First-principles data

Calculations on Nb$_{Ge}^{×}$ (site 1 of 2) in tetragonal ScGe$_2$NbO$_8$ (#82) (24-atom supercell) with PBEsol (remark: doubtful) yield a net spin moment of the cell of 1 μB and a largest spin moment on one atom of 0.360 μB.
With PBE, we obtain for V$_{Ge}^{×}$ in orthorhombic HfGeTe$_4$ (#36) (36-atom supercell) (remark: doubtful: the moment doesn't fit the electron count, so bands are partly filled on this k-mesh) a net spin moment of the cell of 0.822 μB and a largest spin moment on one atom of 0.354 μB.
With r²SCAN, we obtain for Cu$_{Zn}$ in trigonal ordered Mg$_{0.25}$Cd$_{0.5}$Zn$_{0.25}$S (#156) (site fraction 1/4) (remark: doubtful: the moment doesn't fit the electron count, so bands are partly filled on this k-mesh) a net spin moment of the cell of 0.885 μB and a largest spin moment on one atom of 0.366 μB.
Calculations on Bi substituting for Hf in pyrochlore Y2Hf2O7 (Fd-3m) (1 in 8) with PBE yield a net spin moment of the cell of 0.999 μB and a largest spin moment on one atom of 0.174 μB.
With PBEsol, we obtain for Br$_{S}$ in orthorhombic K$_2$MnS$_2$ (#72) (25% Br doping) a net spin moment of the cell of 9 μB and a largest spin moment on one atom of 3.825 μB.
Calculations on N$_{O}$ (site 1 of 6) in rhombohedral Mg$_3$Al$_2$O$_6$ (#160) (16.7% N doping) with PBE yield a net spin moment of the cell of 1 μB and a largest spin moment on one atom of 0.719 μB.
With PBEsol, we obtain for a neutral F vacancy (site 4 of 4) in MnNi3F8 (P2/m) (24-atom cell) a net spin moment of the cell of 7 μB and a largest spin moment on one atom of 4.448 μB.
With r²SCAN, we obtain for H$_{O}$ (site 2 of 6) in monoclinic TaNbO$_5$ (#10) (site fraction 1/20) a net spin moment of the cell of 1 μB and a largest spin moment on one atom of 0.124 μB.
Calculations on V$_{Zn}^{×}$ (site 3 of 4) in 8H-zinc(II) sulfide (#186) (48-atom supercell) with PBE+D3(BJ) (remark: doubtful: the moment doesn't fit the electron count, so bands are partly filled on this k-mesh) yield a net spin moment of the cell of 0.874 μB and a largest spin moment on one atom of 0.168 μB.
With PBEsol, we obtain for Ga substituting for Pb (site 3 of 3) in Mg3Pb3S5Se (P3m1) (1 in 12) (remark: doubtful: the moment doesn't fit the electron count, so bands are partly filled on this k-mesh) a net spin moment of the cell of 0.632 μB and a largest spin moment on one atom of 0.141 μB.
With r²SCAN, we obtain for N$_{O}$ (site 1 of 3) in B-tantalum(V) oxide (10% N doping) a net spin moment of the cell of 1 μB.
Calculations on a neutral Sc vacancy (site 1 of 2) in LaYSc2O6 (R3) (30-atom cell) with revPBE yield a net spin moment of the cell of 3 μB and a largest spin moment on one atom of 0.534 μB.
With MS2, we obtain for In$_{Zn}$ (site 1 of 5) in trigonal MgZn$_5$S$_3$Se$_3$ (#156) (site fraction 1/15) (remark: doubtful: the moment doesn't fit the electron count, so bands are partly filled on this k-mesh) a net spin moment of the cell of 0.875 μB and a largest spin moment on one atom of 0.248 μB.
Calculations on V$_{Si}^{×}$ in monoclinic SiGe$_2$N$_4$ (#11) (28-atom supercell) with PBEsol yield a net spin moment of the cell of 4 μB and a largest spin moment on one atom of 0.622 μB.
With PBE, we obtain for N$_{i}^{×}$ in rhombohedral Al$_2$NP (#160) (28-atom supercell) (remark: doubtful: the moment doesn't fit the electron count, so bands are partly filled on this k-mesh) a net spin moment of the cell of 0.552 μB and a largest spin moment on one atom of 0.047 μB.
Calculations on O$_{F}$ in tetragonal calcium fluoride (#139) (25% O doping, -2% biaxial strain in the (001) plane) with PBE yield a net spin moment of the cell of 1 μB and a largest spin moment on one atom of 0.831 μB.
Calculations on Al$_{P}^{×}$ (next to 3 Al and 1 Ga) in orthorhombic ordered Ga$_{0.6}$Al$_{0.4}$P$_{0.8}$As$_{0.2}$ (#44) (30-atom supercell) with PBE (remark: doubtful: the moment doesn't fit the electron count, so bands are partly filled on this k-mesh) yield a net spin moment of the cell of 0.778 μB and a largest spin moment on one atom of 0.059 μB.
With LDA, we obtain for V$_{As}^{×}$ (site 3 of 3) in trigonal ordered AlP$_{0.5}$As$_{0.5}$ (#156) (48-atom supercell) (remark: doubtful: the moment doesn't fit the electron count, so bands are partly filled on this k-mesh) a net spin moment of the cell of 0.775 μB and a largest spin moment on one atom of 0.173 μB.
With MS2, we obtain for Pb$_{Ga}$ (site 2 of 3) in rhombohedral ordered Ga$_{1.5}$Al$_{0.5}$S$_3$ (#146) (site fraction 1/9) (remark: doubtful) a net spin moment of the cell of 0.247 μB and a largest spin moment on one atom of 0.036 μB.
Calculations on V$_{La}^{×}$ in rhombohedral LaLuCO (#160) (28-atom supercell) with PBEsol (remark: doubtful: the moment doesn't fit the electron count, so bands are partly filled on this k-mesh) yield a net spin moment of the cell of 2.856 μB and a largest spin moment on one atom of 0.239 μB.
Calculations on Bi$_{Cd}$ in tetragonal ordered Cd$_{0.5}$Zn$_{0.5}$S (#115) ((001)-oriented, in-plane biaxial strain of -1.5%, 1 of 8 sites doped) with PBE (remark: doubtful) yield a net spin moment of the cell of 0.924 μB.
With vdW-DF-C09, we obtain for Cd$_{i}^{×}$ in cubic ordered CdTe$_{0.75}$Se$_{0.25}$ (#215) (32-atom supercell) (remark: doubtful) a net spin moment of the cell of 0.000 μB.
Calculations on Si$_{N}$ (next to 1 Ga and 3 In) in trigonal ordered In$_{0.5}$Ga$_{0.5}$N (#156) (biaxially strained by +0.75% in the ordered crystal's own (0001) plane, 1 out of 18) with LDA (remark: doubtful) yield a net spin moment of the cell of 0.166 μB and a largest spin moment on one atom of 0.024 μB.
Calculations on V$_{Co}^{×}$ in hexagonal Co$_3$Zn$_2$O$_8$ (#186) (26-atom supercell) with PBEsol yield a net spin moment of the cell of 9 μB and a largest spin moment on one atom of 0.985 μB.
Calculations on Sb$_{Se}^{×}$ (6-fold site) in monoclinic BiSb$_3$Se$_2$Te$_4$ (#8) (30-atom supercell) with PBE+D3 (remark: doubtful) yield a net spin moment of the cell of 0.000 μB and a largest spin moment on one atom of 0.000 μB.
Calculations on V$_{Ti}^{×}$ in monoclinic barium titanium oxide (#6) (30-atom supercell) with PBE (remark: doubtful) yield a net spin moment of the cell of 4 μB and a largest spin moment on one atom of 0.435 μB.
With r²SCAN, we obtain for Bi$_{Se}$ (next to 3 W) in trigonal ordered W$_{0.5}$Mo$_{0.5}$SeS (#156) (site fraction 1/8) (remark: doubtful: the moment doesn't fit the electron count, so bands are partly filled on this k-mesh) a net spin moment of the cell of 0.872 μB and a largest spin moment on one atom of 0.130 μB.
Calculations on a neutral F interstitial in NaLi3S2 (Fd-3m) (24-atom cell) with LDA yield a net spin moment of the cell of 1.001 μB and a largest spin moment on one atom of 0.103 μB.
With r²SCAN, we obtain for Pb$_{Al}$ in orthorhombic aluminum arsenide (#44) ((110)-oriented, in-plane biaxial strain of -1.5%, 1 of 16 sites doped) (remark: doubtful) a net spin moment of the cell of 0.925 μB.
Calculations on a neutral Sb vacancy (site 1 of 2) in GaAl3Sb2As2 (Pm) (32-atom cell) with PBEsol (remark: doubtful: the moment doesn't fit the electron count, so bands are partly filled on this k-mesh) yield a net spin moment of the cell of 0.850 μB and a largest spin moment on one atom of 0.151 μB.
Calculations on a neutral Al-on-Sb antisite in AlSb (F-43m) (32-atom cell) with PW91 yield a net spin moment of the cell of 0.011 μB and a largest spin moment on one atom of 0.003 μB.
With PBE, we obtain for Mo$_{Ta}$ (site 1 of 2) in rhombohedral ordered Na$_{0.5}$Li$_{0.5}$TaO$_3$ (#146) (site fraction 1/8) (remark: doubtful) a net spin moment of the cell of 0.333 μB and a largest spin moment on one atom of 0.228 μB.